Calculated properties

Q: What does r²SCAN give for SrCu₁₂ (C2/m, #12)?
A: The density of states within about 0.4 eV of the Fermi energy is 0.311 states/eV per atom.

Q: What does r2SCAN+rVV10 give for a neutral Rh-on-Ga antisite (Rh_{Ga}) in Rh₃PtGa₂ (P2/m, #10) (simulation box of 24 atoms)?
A: The density of states within about 0.4 eV of the Fermi energy is 0.808 states/eV per atom.

Q: What does HSE06 give for a P atom occupying a C lattice site (P_{C}) in orthorhombic W₂C (12.5% P doping)?
A: The density of states within about 0.4 eV of the Fermi energy is 0.402 states/eV per atom.

Q: What does r²SCAN give for a Mo atom occupying a Hf lattice site (Mo_{Hf}) in Hf₃N (P6₃22, #182) (site fraction 1/18)?
A: The density of states within about 0.4 eV of the Fermi energy is 0.516 states/eV per atom.

Task: estimate the HSEsol result for NbRhP (Pnma, #62).
Answer: density of states within about 0.4 eV of the Fermi energy 0.450 states/eV per atom

Q: What does EV93 give for CsUAgSe₃ (Cmcm, #63)?
A: The density of states within about 0.4 eV of the Fermi energy is 0.606 states/eV per atom, the degree of spin polarisation around EF is 99.96 % and the largest atomic spin magnetic moment is 2.135 Bohr magnetons.

Task: estimate the PBEsol result for an Ir atom occupying a Rh lattice site (Ir_{Rh}) in RuRhAl₂ (Fm3̄m, #225) (site fraction 1/8) (remark: doubtful).
Answer: density of states within about 0.4 eV of the Fermi energy 0.420 states/eV per atom

Q: What does HSE06 give for Cd substituting for Al in Zn2AlTe4 (P-42m) (1 in 4)?
A: The density of states within about 0.4 eV of the Fermi energy is 0.530 states/eV per atom.

Q: What does PBEsol give for a neutral vacant Au site (Va_{Au}) in PtAu₂Zn (P4/mmm, #123) (simulation box of 32 atoms)?
A: The density of states within about 0.4 eV of the Fermi energy is 0.222 states/eV per atom.

Q: What does PBEsol give for Ti₂Pd₃ (C2/m, #12)?
A: The density of states within about 0.4 eV of the Fermi energy is 0.920 states/eV per atom.

Task: estimate the optB88-vdW result for a neutral vacant Lu site (Va_{Lu}) in LuPtSn (P31m, #157) (simulation box of 27 atoms).
Answer: density of states within about 0.4 eV of the Fermi energy 0.456 states/eV per atom

Task: estimate the PBEsol result for a P atom occupying a Te lattice site (P_{Te}) (next to 5 Pb and 1 Sn) in Pb₃Sn₂HgTe₆ (Pm, #6) (site fraction 1/12).
Answer: density of states within about 0.4 eV of the Fermi energy 0.348 states/eV per atom

Q: What does r2SCAN+SOC give for C substituting for N in Ca2PtAuN (P4/mmm) (1 in 8)?
A: The density of states within about 0.4 eV of the Fermi energy is 0.381 states/eV per atom.

Q: What does MS-B86bl give for a Ba atom occupying a Zr lattice site (Ba_{Zr}) (8-fold site) in Mn5Si3-type Zr₅Si₃ (P6₃/mcm, #193) (site fraction 1/20)?
A: The density of states within about 0.4 eV of the Fermi energy is 0.584 states/eV per atom.

Q: What does vdW-DF2 give for MoVS₃Se (Pmm2, #25)?
A: The density of states within about 0.4 eV of the Fermi energy is 0.564 states/eV per atom.

Task: estimate the vdW-DF-C09 result for Rh₃NiAl₄ (P4/mmm, #123).
Answer: density of states within about 0.4 eV of the Fermi energy 0.366 states/eV per atom